With PBE0-D3(BJ)//ωB97X-D3(BJ), we obtain for the gas-phase bond fission of MoCl3Br yielding MoCl3 + Br (remark: not checked against measurements) a dissociation energy at 0 K of 2.85 eV.
Calculations on the gas-phase dissociation TiCl3(OMe) → TiCl3 + OCH3 with B2GP-PLYP-D3(BJ)//ωB97X-D3(BJ) (remark: not checked against measurements) yield a dissociation energy at 0 K of 4.29 eV.
Calculations on the gas-phase bond fission of WCl(NH2) yielding W(NH2) + Cl with ωB97M-V//ωB97X-D3(BJ) (remark: not checked against measurements; a ground state's spin is unsure) yield a dissociation energy at 0 K of 4.51 eV.
Calculations on the gas-phase dissociation NiCp → Ni + Cp with r²SCAN-D4//ωB97X-D3(BJ) (remark: not checked against measurements; an electronic state is unsure) yield a dissociation energy at 0 K of 2.75 eV.
Calculations on the reaction W(NO)(g) → W(g) + NO(g) with r²SCAN-D4//ωB97X-D3(BJ) (remark: not checked against measurements; a ground state's spin is unsure) yield a dissociation energy at 0 K of 3.35 eV.
Calculations on the gas-phase bond fission of H2CS yielding CH2 + S with CCSD(T)//ωB97X-D3(BJ) (remark: not checked against measurements) yield a dissociation energy at 0 K of 5.55 eV.
Calculations on the gas-phase dissociation SbH2Br → SbHBr + H with r²SCAN-D4//ωB97X-D3(BJ) (remark: not checked against measurements) yield a dissociation energy at 0 K of 2.60 eV.
Calculations on the gas-phase bond fission of SiCl3Br yielding SiCl3 + Br with r²SCAN-D4//ωB97X-D3(BJ) (remark: not checked against measurements) yield a dissociation energy at 0 K of 3.81 eV.
With B2GP-PLYP-D3(BJ)//ωB97X-D3(BJ), we obtain for the gas-phase dissociation TaF4(OiPr) → TaF4 + OiPr (remark: not checked against measurements) a dissociation energy at 0 K of 4.91 eV.
With CCSD(T)//ωB97X-D3(BJ), we obtain for the gas-phase dissociation BEt3 → BEt2 + C2H5 (remark: not checked against measurements) a dissociation energy at 0 K of 4.26 eV.
Calculations on the gas-phase dissociation Hdmamp → CH2NMe2 + (CH3)2COH (parent molecule: 1-dimethylamino-2-methyl-2-propanol) with ωB97M-V//ωB97X-D3(BJ) (remark: not checked against measurements) yield a dissociation energy at 0 K of 3.22 eV.
Calculations on AlH2(NH3) → AlH2 + NH3 (gas phase) with PBE0-D3(BJ)//ωB97X-D3(BJ) (remark: not checked against measurements) yield a dissociation energy at 0 K of 1.01 eV.
Calculations on the gas-phase bond fission of RuO4 yielding RuO3 + O with CCSD(T)//ωB97X-D3(BJ) (remark: not checked against measurements; some of this molecule's thresholds have a large triples correction) yield a dissociation energy at 0 K of 3.89 eV.
Calculations on the gas-phase dissociation MeCpH → MeCp + H (parent molecule: 1-methylcyclopentadiene) with ωB97M-V//ωB97X-D3(BJ) (remark: not checked against measurements) yield a dissociation energy at 0 K of 3.38 eV.
Calculations on the gas-phase dissociation AlCl2(OiPr) → AlCl(OiPr) + Cl with B2GP-PLYP-D3(BJ)//ωB97X-D3(BJ) (remark: not checked against measurements) yield a dissociation energy at 0 K of 4.97 eV.
Calculations on the gas-phase bond fission of SOF yielding SO + F with r²SCAN-D4//ωB97X-D3(BJ) (remark: not checked against measurements) yield a dissociation energy at 0 K of 3.68 eV.